Calculations on a C atom (in C2H5; bonded to 2 H and C, and to Hf of the surface) of the adsorbed product of the step GaEt3 → GaEt2* + Et* on clean m-HfO2(-111) (adsorbed at a surface density of 0.76 × 10¹⁴ per cm²) with PBEsol ΔSCF on r2SCAN+rVV10 geometries (remark: its lab check passed, but had no case like this; the product may have lower forms) yield a C 1s BE (vs. E_vac of the adsorbate-free surface, one-point calibration to experiment) of 287.67 eV.

With PBEsol ΔSCF on r2SCAN+rVV10 geometries, we obtain for a C atom (in C9H17N2O3Zr; bonded to H, O and 2 C; one of 2 alike) of the adsorbed product of the step O-Zr(C5H5)(NMe2)2* + O3 → O-Zr(NMe2)2(C5H5O3)* (earlier: ZrCp(NMe2)3 binds at O-H and loses NMe2 as HNMe2) on silanol-terminated SiO2 (α-cristobalite, (101) face) with 4.9 single ≡Si–OH sites per nm² (adsorbed at a surface density of 0.61 × 10¹⁴ per cm²) (remark: its lab check passed, but had no case like this; the product may have lower forms) a C 1s BE (vs. E_vac of the adsorbate-free surface, one-point calibration to experiment) of 292.35 eV.

Calculations on a C atom (bonded to H and 2 O) of intact adsorbed HCOOH on chlorinated rutile TiO2(110), with 2.6 terminal Cl and 2.6 bridging Cl per nm² (adsorbed at a surface density of 0.87 × 10¹⁴ per cm²) with PBEsol ΔSCF on r2SCAN+rVV10 geometries (remark: its lab check passed, but had no case like this; less sure, as electrons probably drifted into a level that the hole pulls down) yield a C 1s BE (vs. E_vac of the adsorbate-free surface, one-point calibration to experiment) of 295.14 eV.

Calculations on a C atom (in C2H6Al; bonded to 3 H and Al; C-Al 1.95 Å) of the adsorbed product of the step AlMe3 → AlMe2* + Me* on clean InAs(110) (adsorbed at a surface density of 0.64 × 10¹⁴ per cm²) with PBEsol ΔSCF on r2SCAN+rVV10 geometries (remark: its lab check passed, but had no case like this; the product may have lower forms) yield a C 1s BE (vs. E_vac of the adsorbate-free surface, one-point calibration to experiment) of 288.23 eV.

Calculations on a C atom (in a molecule with no bond to the surface; bonded to 3 H and Pt; one of 3 alike) of intact adsorbed Pt(MeCp)Me3 on clean NiAl(110) (adsorbed at a surface density of 1.08 × 10¹⁴ per cm²) with RPBE ΔSCF on r2SCAN+rVV10 geometries (remark: its lab check passed, but had no case like this; the hole is probably overscreened in this small cell; a charge-transfer final state, so the main line may lie higher) yield an EB(C 1s) (EF = 0, calibrated to one experimental line) of 284.13 eV.

With PBEsol ΔSCF on r2SCAN+rVV10 geometries, we obtain for a C atom (in C5HF6O2, which has no bond to the surface; bonded to 3 F and C; one of 2 alike) of reacted hexafluoroacetylacetone (enol) (split into C5HF6O2 (with no bond to the surface) and H (on N)) on GaN(0001), with NH2 on three in four of the top Ga atoms and NH3 on the rest (coverage 0.95 per nm²) (remark: its lab check passed, but had no case like this; the slab has an unscreened polarization field; the slab's own field lowers the top's lines by roughly 0.2 eV against the substrate's; other products may be lower) a C 1s BE (vs. E_vac of the adsorbate-free surface, one-point calibration to experiment) of 295.84 eV.

With r2SCAN ΔSCF on r2SCAN+rVV10 geometries, we obtain for a C atom (bonded to 3 H and N; C-N 1.46 Å; one of 7 alike) of intact adsorbed Zr(NMe2)4 on surface-hydroxylated m-ZrO2(-111) (4.5 OH_br/nm²) (adsorbed at a surface density of 0.75 × 10¹⁴ per cm²) (remark: its lab check passed, but had no case like this; a bond of the surface opens) a C 1s BE (vs. E_vac of the adsorbate-free surface, one-point calibration to experiment) of 289.86 eV.

With HSE06 ΔSCF on r2SCAN+rVV10 geometries, we obtain for a C atom (bonded to 3 H and C; 5.2 Å above the adsorbate-free surface's top heavy atom; one of 3 alike) of intact adsorbed Hf(NEtMe)4 on non-crystalline Al2O3 carrying 7.2 OH per nm² of surface (adsorbed at a surface density of 0.45 × 10¹⁴ per cm²) (remark: its lab check passed, but had no case like this; one small patch, and a learned potential made the glass; the surface is metastable, as it has a lower form; at best metastable, as a reacted form is lower) a C 1s BE (vs. E_vac of the adsorbate-free surface, one-point calibration to experiment) of 290.13 eV.

Calculations on a C atom (in C11H19O2; bonded to 4 C; one of 2 alike) of reacted 2,2,6,6-tetramethyl-3,5-heptanedione (enol) (split into C11H19O2 (on Mo) and H (on O)) on Mo(110) with half a monolayer of O adsorbed at three-fold hollows in a (2×1) pattern (adsorbed at a surface density of 0.55 × 10¹⁴ per cm²) with r2SCAN ΔSCF on r2SCAN+rVV10 geometries (remark: its lab check passed, but had no case like this; other products may be lower) yield an EB(C 1s) (EF = 0, calibrated to one experimental line) of 285.49 eV.

With HSE06 ΔSCF on r2SCAN+rVV10 geometries, we obtain for a C atom (in CO; bonded to O, and to N and Si of the surface) of reacted CO (turned into CH2NO (with NH2 from the slab, on Si)) on amorphous Si2N2O slab with 1.7 NH2/nm², 3.4 OH/nm² and 3.4 NH/nm² on its surface (adsorbed at a surface density of 0.85 × 10¹⁴ per cm²) (remark: its lab check passed, but had no case like this; one small patch, and a learned potential made the glass; the surface is metastable, as it has a lower form; other products may be lower; less sure, as electrons probably drifted into a level that the hole pulls down) a C 1s BE (vs. E_vac of the adsorbate-free surface, one-point calibration to experiment) of 292.54 eV.

Calculations on a C atom (bonded to H and 2 C; one of 2 alike) of intact adsorbed pyridine on bare 4H-polytype SiC(11-20) (adsorbed at a surface density of 0.93 × 10¹⁴ per cm²) with HSE06 ΔSCF on r2SCAN+rVV10 geometries yield a C 1s BE (vs. E_vac of the adsorbate-free surface, one-point calibration to experiment) of 289.23 eV and a binding energy offset of the carbon 1s photoemission peak from the substrate's own peak of 1.33 eV.

Calculations on a C atom (in C11H22HfN3; bonded to H, 2 C and Hf; one of 4 alike) of reacted HfCp(NMe2)3 (split into C11H22HfN3 (on N and Si) and H (on N)) on bare (0001) face of beta-Si3N4 (adsorbed at a surface density of 0.67 × 10¹⁴ per cm²) with PBEsol ΔSCF on r2SCAN+rVV10 geometries (remark: its lab check passed, but had no case like this; the surface is metastable, as it has a lower form; other products may be lower) yield a C 1s BE (vs. E_vac of the adsorbate-free surface, one-point calibration to experiment) of 290.33 eV.